Computed values

Task: estimate the DFT (r2SCAN) result for an O atom (bonded to 1 In and 2 Ga; 3.36 Å from the defect) at an O vacancy holding one H (charge -1; as H on metal; the missing O was bonded to 2 In, 1 Ga and 1 Zn; nearest metals Zn at 1.8 Å, Ga at 1.9 Å, In at 2.0 Å, In at 2.6 Å and In at 3.8 Å) in low-density amorphous InGaZnO4 (5.24 g/cm³) (remark: not checked against measurements; a learned potential made the glass; it may ionize in a larger cell; metals trap two of the electrons, and in HSE06 such forms are almost never as stable as charge +1; without the cell's charged background, about 0.2 eV higher per unit of positive charge; with the core hole its sign may differ).
Answer: O 1s binding energy shift in the initial-state approximation, relative to the O mean in the pristine film 0.23 eV and initial-state O 1s core-level shift (CLS) from the same atom's binding energy in the pristine structure -0.11 eV